{"formula": "Cu2GeS3", "sg": "Cm", "xc": "BEEF-vdW", "density of states within about 0.4 eV of the Fermi level [states/eV per atom]": 0.131}
{"formula": "orthorhombic NbWMo4", "sg": "Cmm2, #35", "xc": "GGA-PBEsol", "bulk modulus [GPa]": 269}
{"formula": "CaAuAl", "sg": "P-62m", "case": "(10-10) surface, 6.2 Å film", "xc": "GGA-PBEsol", "remark": "doubtful", "density of states within about 0.2 eV of the Fermi level [states/eV per atom]": 0.544}
{"formula": "(110) tetragonal Ta3Si surface", "sg": "I-4, #82", "case": "slab thickness = 14.4 Å", "xc": "TASK", "density of states within about 0.2 eV of the Fermi level [states/eV per atom]": 0.577}
{"formula": "rhombohedral V7Mo", "sg": "R-3m, #166", "case": "molybdenum-site tantalum (Ta_Mo), 1 out of 4", "xc": "MS-PBEl", "density of states within about 0.4 eV of the Fermi level [states/eV per atom]": 1.498}
{"formula": "triclinic Y8ZnAl2", "sg": "P-1, #2", "case": "yttrium-site strontium (Sr_Y) (next to 2 Al, 10 Y and 1 Zn), 1 out of 24", "xc": "GGA-PBEsol", "density of states within about 0.4 eV of the Fermi level [states/eV per atom]": 1.056}
{"formula": "(311) cubic WRh3 surface", "sg": "Pm-3m, #221", "case": "slab thickness = 10.4 Å", "xc": "HSE", "density of states within about 0.2 eV of the Fermi level [states/eV per atom]": 0.568}
{"formula": "(100) tetragonal YNbSi surface", "sg": "I4/mmm, #139", "case": "slab thickness = 5.9 Å", "xc": "vdW-DF2", "density of states within about 0.2 eV of the Fermi level [states/eV per atom]": 1.154}
{"formula": "monoclinic HfZrSe2Te2", "sg": "C2/m, #12", "xc": "MS-B86bl", "calculated band gap [eV]": 0.00}
{"formula": "tetragonal ZrGeO4", "sg": "I4_1/a, #88", "case": "germanium-site boron (B_Ge), 1 out of 8", "xc": "r²SCAN", "lattice constant a [Å]": 4.837, "lattice constant c [Å]": 10.58, "mean distance from the doped site to its 4 nearest neighbours [Å]": 1.524, "change in volume per atom [%]": -1.590}
{"formula": "Na2Li2SrP2", "sg": "R-3m", "case": "neutral Na-on-Li antisite, 49-atom cell, from the pure elements", "xc": "r2SCAN+rVV10", "formation energy [eV]": 0.78}
{"formula": "(11-20) hexagonal ScSb surface", "sg": "P6_3/mmc, #194", "case": "slab thickness = 6.1 Å", "xc": "GGA-PBEsol", "remark": "doubtful", "density of states within about 0.2 eV of the Fermi level [states/eV per atom]": 0.556}
{"formula": "RbKAuSb", "sg": "P21/m", "case": "neutral K vacancy, 32-atom cell, from the pure elements", "xc": "HSE", "remark": "doubtful: it includes the strain energy of another functional's geometry", "formation energy [eV]": 1.66}
{"formula": "(010) monoclinic Cd3SeTe2 surface", "sg": "Cc, #9", "case": "slab thickness = 20.2 Å", "xc": "HSE", "electron affinity [eV]": 4.11}
{"formula": "orthorhombic GeSiO4", "sg": "Pmmm, #47", "case": "oxygen-site chlorine (Cl_O) (next to 3 Ge), 1 out of 32", "xc": "HSE", "remark": "doubtful: it includes the strain energy of another functional's geometry", "substitution energy [eV]": 8.76}
{"formula": "Hf4RhPd", "sg": "Cmmm", "xc": "PET-OMat-S (machine-learned potential)", "formation energy [eV/atom]": -0.57}
{"formula": "monoclinic Cd6S5Se", "sg": "Cm, #8", "xc": "GGA-PBEsol", "formation energy [eV/atom]": -0.61}
{"formula": "L10 AuCu", "case": "copper-site chromium (Cr_Cu), 1 out of 16", "xc": "vdW-DF2", "density of states within about 0.4 eV of the Fermi level [states/eV per atom]": 0.324, "spin polarisation near the Fermi level [%]": 2.82, "net spin moment of the cell [μB]": 3.723, "largest spin moment on one atom [μB]": 3.400}
{"formula": "rock-salt TiN", "case": "titanium-site nickel (Ni_Ti), 1 out of 16", "xc": "AM05", "remark": "doubtful: it includes the strain energy of another functional's geometry", "substitution energy [eV]": 5.05}
{"formula": "NiCu3", "sg": "C2/m", "case": "neutral Cu vacancy (site 1 of 3), 32-atom cell", "xc": "DFT-LDA", "remark": "doubtful: the average over energy may be far from the value at the Fermi level itself, and can even change the other way", "density of states within about 0.4 eV of the Fermi level [states/eV per atom]": 0.605}
{"formula": "ThCr2Si2-type BaRh2As2", "sg": "I4/mmm", "xc": "GGA-PBEsol", "volume [Å³/atom]": 20.7}
{"formula": "TiNb3Al12", "sg": "Im-3m", "xc": "N12-SX", "remark": "doubtful: it includes the strain energy of another functional's geometry", "energy of mixing from TiAl3 and NbAl3 in the Pm-3m structure [meV/atom]": 0.602}
{"formula": "(010) orthorhombic Sr3Cu2O5 surface", "sg": "Immm, #71", "case": "slab thickness = 5.9 Å", "xc": "r²SCAN", "calculated smallest direct gap [eV]": 0.382}
{"formula": "(001) monoclinic Sc2FeC2 surface", "sg": "C2/m, #12", "case": "slab thickness = 10.8 Å", "xc": "HSE", "density of states within about 0.2 eV of the Fermi level [states/eV per atom]": 0.286, "spin polarisation near the Fermi level [%]": 0.97, "largest spin moment on one atom [μB]": 2.322}